4H-SiC (#186), V_Si-Hᵢ, 4H polytype, charge -2, spin 1/2, on the quasi-cubic site of Si, about C1 symmetry, nucleus: C with 4 Si at 1.88 to 1.90 Å, 2.91 Å from the atom with the most spin; PBEsol on HSE06 geometries; isotropic ¹³C hyperfine coupling constant: 14.9 MHz; b(¹³C) (where A∥ = a + 2b): 4.26 MHz; net spin within the atom's Voronoi cell: 0.041 electrons